Simulation summary

At the r²SCAN level, tetragonal Hf2Pt3Zn (space group P4mm) shows a plasma frequency of 4.01 eV, a rms Fermi velocity of 5.93 ×10⁵ m/s, a resistivity times mean free path of 18.9 ×10⁻¹⁶ Ω m², a lowest plasma frequency of 2.89 eV, a highest plasma frequency of 4.46 eV and a resistivity times mean free path along best axis of 15.2 ×10⁻¹⁶ Ω m².

At the r²SCAN level, tetragonal Ta2Rh2Au (space group P4/mbm) shows a plasma frequency of 3.83 eV, a rms Fermi velocity of 3.60 ×10⁵ m/s, a resistivity times mean free path of 13.2 ×10⁻¹⁶ Ω m², a lowest plasma frequency of 3.65 eV, a highest plasma frequency of 4.18 eV and a resistivity times mean free path along best axis of 10.3 ×10⁻¹⁶ Ω m².

At the r²SCAN level, Y3Ni4Ge2Si2 (space group Immm) shows a plasma frequency of 2.81 eV, a rms Fermi velocity of 3.39 ×10⁵ m/s, a resistivity times mean free path of 22.6 ×10⁻¹⁶ Ω m², a lowest plasma frequency of 2.19 eV, a highest plasma frequency of 3.34 eV and a resistivity times mean free path along best axis of 17.2 ×10⁻¹⁶ Ω m².

According to r²SCAN, FeNi6Rh (space group P-6m2) has a plasma frequency of 5.28 eV, a rms Fermi velocity of 3.61 ×10⁵ m/s, a resistivity times mean free path of 9.15 ×10⁻¹⁶ Ω m², a lowest plasma frequency of 5.07 eV, a highest plasma frequency of 5.38 eV and a resistivity times mean free path along best axis of 8.92 ×10⁻¹⁶ Ω m².

At the r²SCAN level, tetragonal VWMo6 (space group P4/mmm) shows a plasma frequency of 6.81 eV, a rms Fermi velocity of 7.57 ×10⁵ m/s, a resistivity times mean free path of 8.75 ×10⁻¹⁶ Ω m², a lowest plasma frequency of 6.72 eV, a highest plasma frequency of 6.86 eV and a resistivity times mean free path along best axis of 8.66 ×10⁻¹⁶ Ω m².

According to r²SCAN, tetragonal Ti5TaSn2 (space group P-4m2) has a plasma frequency of 2.78 eV, a rms Fermi velocity of 2.27 ×10⁵ m/s, a resistivity times mean free path of 16.6 ×10⁻¹⁶ Ω m², a lowest plasma frequency of 2.71 eV, a highest plasma frequency of 2.92 eV and a resistivity times mean free path along best axis of 15.3 ×10⁻¹⁶ Ω m².

At the r²SCAN level, tetragonal Ba2Au4In3Sb (space group P-4m2) shows a plasma frequency of 3.62 eV, a rms Fermi velocity of 4.57 ×10⁵ m/s, a resistivity times mean free path of 19.5 ×10⁻¹⁶ Ω m², a lowest plasma frequency of 2.11 eV, a highest plasma frequency of 4.17 eV and a resistivity times mean free path along best axis of 14.8 ×10⁻¹⁶ Ω m².

According to r²SCAN, monoclinic Mg3Ag2Zn4 (space group C2/m) has a plasma frequency of 6.09 eV, a rms Fermi velocity of 10.4 ×10⁵ m/s, a resistivity times mean free path of 14.8 ×10⁻¹⁶ Ω m², a lowest plasma frequency of 4.42 eV, a highest plasma frequency of 6.99 eV and a resistivity times mean free path along best axis of 11.7 ×10⁻¹⁶ Ω m².